| Crystal | Space group | Case | Functional | DOS near E_F (about ±0.4 eV) [states/eV per atom] |
|---|---|---|---|---|
| monoclinic Ti2SiGe | C2/m | In_Si defect, x_In = 14.3% | r2SCAN | 0.585 |